First-principles data

Compound & Symmetry & Case & Functional & Result \\
\hline
CdI2-type titanium dichloride & P$\bar{3}$m1, #164 & 300 K & r2SCAN+U+rVV10 & lattice thermal conductivity 8.0 W/(m K); isotopically pure lattice thermal conductivity 8.1 W/(m K); lattice thermal conductivity in 100 nm grains 6.0 W/(m K); lattice thermal diffusivity 4.8 mm²/s; isochoric heat capacity 1.67 MJ/(m³ K); heat capacity weighted anharmonic linewidth percent of frequency 1.4 \\
tetragonal RbLiU$_{2}$S$_{5}$ & I4/mcm, #140 & 300 K & DFT (r2SCAN) & lattice thermal conductivity 1.9 W/(m K); isotopically pure lattice thermal conductivity 1.9 W/(m K); lattice thermal conductivity in 100 nm grains 1.4 W/(m K); lattice thermal diffusivity 1.1 mm²/s; isochoric heat capacity 1.65 MJ/(m³ K); heat capacity weighted anharmonic linewidth percent of frequency 3.4 \\
tetragonal RbYS$_{4}$ & P4/nbm, #125 & 300 K & DFT (r2SCAN) & lattice thermal conductivity 3.0 W/(m K); isotopically pure lattice thermal conductivity 3.0 W/(m K); lattice thermal conductivity in 100 nm grains 2.3 W/(m K); lattice thermal diffusivity 1.9 mm²/s; isochoric heat capacity 1.55 MJ/(m³ K); heat capacity weighted anharmonic linewidth percent of frequency 2.1 \\
tetragonal CuAlGeS$_{4}$ & I$\bar{4}$, #82 & 600 K & DFT (r2SCAN) & lattice thermal conductivity 4.1 W/(m K); isotopically pure lattice thermal conductivity 4.1 W/(m K); lattice thermal conductivity in 100 nm grains 2.4 W/(m K); lattice thermal diffusivity 2.1 mm²/s; isochoric heat capacity 1.99 MJ/(m³ K); heat capacity weighted anharmonic linewidth percent of frequency 3.9 \\
monoclinic YAsP$_{4}$ & P2$_{1}$/m, #11 & 300 K & DFT (r2SCAN) & lattice thermal conductivity 8.1 W/(m K); isotopically pure lattice thermal conductivity 8.1 W/(m K); lattice thermal conductivity in 100 nm grains 4.5 W/(m K); lattice thermal diffusivity 4.8 mm²/s; isochoric heat capacity 1.70 MJ/(m³ K); heat capacity weighted anharmonic linewidth percent of frequency 0.81 \\
rhombohedral Ba$_{4}$PdO$_{6}$ & R$\bar{3}$c, #167 & 300 K & DFT (r2SCAN) & lattice thermal conductivity 2.9 W/(m K); isotopically pure lattice thermal conductivity 2.9 W/(m K); lattice thermal conductivity in 100 nm grains 2.1 W/(m K); lattice thermal diffusivity 1.4 mm²/s; isochoric heat capacity 2.07 MJ/(m³ K); heat capacity weighted anharmonic linewidth percent of frequency 2.3 \\
tetragonal CuAl$_{3}$As$_{2}$Se$_{2}$ & P$\bar{4}$m2, #115 & 300 K & DFT (r2SCAN) & lattice thermal conductivity (a) 12 W/(m K); lattice thermal conductivity (b) 12 W/(m K); lattice thermal conductivity (c) 5.6 W/(m K) \\
CaAl2SiO6 & Cc & at 600 K & DFT (r2SCAN) & lattice thermal conductivity 4.5 W/(m K); isotopically pure lattice thermal conductivity 4.5 W/(m K); lattice thermal conductivity in 100 nm grains 3.8 W/(m K); lattice thermal diffusivity 1.3 mm²/s; isochoric heat capacity 3.46 MJ/(m³ K); heat capacity weighted anharmonic linewidth percent of frequency 2.8 \\
trigonal FePdSbO$_{6}$ & P$\bar{3}$1c, #163 & 600 K & r2SCAN+U & lattice thermal conductivity (a) 6.4 W/(m K); lattice thermal conductivity (b) 6.4 W/(m K); lattice thermal conductivity (c) 5.0 W/(m K) \\
Ga2Al2GeO8 & C2/m & at 600 K & DFT (r2SCAN) & lattice thermal conductivity 9.8 W/(m K); isotopically pure lattice thermal conductivity 9.8 W/(m K); lattice thermal conductivity in 100 nm grains 6.9 W/(m K); lattice thermal diffusivity 2.7 mm²/s; isochoric heat capacity 3.62 MJ/(m³ K); heat capacity weighted anharmonic linewidth percent of frequency 2.3 \\
ZnSiAsP & I212121 & at 300 K & DFT (r2SCAN) & lattice thermal conductivity (a) 21 W/(m K); lattice thermal conductivity (b) 20 W/(m K); lattice thermal conductivity (c) 19 W/(m K) \\
tetragonal Al$_{2}$Te$_{5}$ & I4/m, #87 & 300 K & r2SCAN+rVV10 & lattice thermal conductivity (a) 2.7 W/(m K); lattice thermal conductivity (b) 2.7 W/(m K); lattice thermal conductivity (c) 4.1 W/(m K) \\
orthorhombic Eu$_{3}$GaO$_{6}$ & Cmc2$_{1}$, #36 & 300 K & DFT (r2SCAN) & lattice thermal conductivity (a) 5.0 W/(m K); lattice thermal conductivity (b) 4.3 W/(m K); lattice thermal conductivity (c) 6.9 W/(m K) \\
sarcopside-type cobalt phosphate & - & 300 K & r2SCAN+U & lattice thermal conductivity 4.3 W/(m K); isotopically pure lattice thermal conductivity 4.3 W/(m K); lattice thermal conductivity in 100 nm grains 3.3 W/(m K); lattice thermal diffusivity 1.7 mm²/s; isochoric heat capacity 2.52 MJ/(m³ K); heat capacity weighted anharmonic linewidth percent of frequency 2.2 \\
tetragonal Sr$_{2}$Ca$_{2}$P$_{2}$O & I4/mmm, #139 & 300 K & DFT (r2SCAN) & lattice thermal conductivity 4.1 W/(m K); isotopically pure lattice thermal conductivity 4.1 W/(m K); lattice thermal conductivity in 100 nm grains 2.7 W/(m K); lattice thermal diffusivity 2.6 mm²/s; isochoric heat capacity 1.61 MJ/(m³ K); heat capacity weighted anharmonic linewidth percent of frequency 2.8 \\
Sn2GeSi & I-42d & at 300 K & DFT (r2SCAN) & lattice thermal conductivity (a) 59 W/(m K); lattice thermal conductivity (b) 59 W/(m K); lattice thermal conductivity (c) 57 W/(m K) \\